{"compound": "NbVSi3C5", "space_group": "P3m1", "method": "vdW-DF-C09", "density of states within about 0.2 eV of the Fermi level [states/eV per atom]": 0.349}
{"compound": "trigonal Ni4Co3IrGe4", "space_group": "P3m1", "method": "MACE-MPA-0 (machine-learned potential)", "energy of formation [eV per atom]": -0.16}
{"compound": "tetragonal AlCo6Ni", "space_group": "P4/mmm", "method": "MACE-MPA-0 (machine-learned potential)", "energy of formation [eV per atom]": -0.10}
{"compound": "tetragonal MgNa2H4", "space_group": "I4/mmm", "method": "PBEsol", "remark": "doubtful", "mean electron mass [electron masses]": 0.57}